[OFR2] hexagonal NiCoRu2 (P-6m2): computed E_gap = 0.00 eV
[DFT-PBEsol] monoclinic CaSr3Ba2O6 (C2): volume per atom = 17.6 Å³ per atom
[DFT-PBEsol] rhombohedral Al5CuTi (R3m), neutral oxygen interstitial, 28-atom simulation cell, with respect to the elemental phases: defect formation energy = -3.10 eV
[DFT (LDA)] orthorhombic SnGa2AuSr (Imm2): average DOS within approximately ±0.2 eV of the Fermi level = 0.322 states/eV per atom
[DFT-r2SCAN] tetragonal Au2Rh2Sr4CN (I4/mmm): crystallographic density Dx = 7.244 g/cm3, average nearest-neighbor distance = 2.480 Å, lattice parameter a = 7.644 Å, unit cell dimension c = 7.660 Å, mean separation ⟨d⟩ between nitrogen and its 2 closest neighbors = 1.976 Å, mean separation ⟨d⟩ between carbon and its 2 closest neighbors = 1.854 Å
[HISS] monoclinic TiZr2N2 (C2/m), (010) surface plane, thickness t = 9.2 Å: electron work function = 3.35 eV
[HISS] monoclinic TiNb5C6 (C2/m): average DOS within approximately ±0.4 eV of the Fermi level = 0.245 states/eV per atom
[DFT-r2SCAN] tetragonal Cu2Zr2GeSiP2 (P-4m2): average DOS within approximately ±0.4 eV of the Fermi level = 0.147 states/eV per atom
[DFT-PBEsol] trigonal Ta4Ti3SiC4 (P3m1), neutral antisite tantalum on the titanium sublattice (site 3 of 3), cell size N_atoms = 48: average DOS within approximately ±0.4 eV of the Fermi level = 0.487 states/eV per atom
[DFT-r2SCAN] orthorhombic Cu4Co3Sc2 (Fmmm): heat of formation = -0.24 eV/atom
[DFT-r2SCAN] tetragonal Al4Co2Ru3Nb (P4mm): average DOS within approximately ±0.2 eV of the Fermi level = 0.486 states/eV per atom, Voigt–Reuss–Hill shear modulus = 108.9 GPa, Hill Young's modulus EH = 277.9 GPa, elastic stiffness c11 = 334.3 GPa, elastic stiffness c12 = 130.2 GPa, elastic stiffness c13 = 142.6 GPa
[r²SCAN+D3(BJ)-ATM] RhTeBr (C2/m), sheet, 2 layers: E_vac − E_VBM = 5.45 eV
[DFT-HSE06] La6Ag5Al, (010) film, about 8 Å thick ({110} on the underlying cubic axes), with Mg for the outermost Ag: electron work function = 3.44 eV
[WC] monoclinic Sn4PbMgSe6 (P2/m), neutral selenium vacancy defect (site 2 of 4), cell size N_atoms = 24: computed electronic gap between occupied and empty levels = 0.181 eV
[PET-OMat-S (machine-learned potential)] tetragonal Al2ZnTi3 (P4/mmm): heat of formation = -0.35 eV/atom
[MS-PBEl] tetragonal In4Pd3Ir (P4/mmm): average DOS within approximately ±0.4 eV of the Fermi level = 0.330 states/eV per atom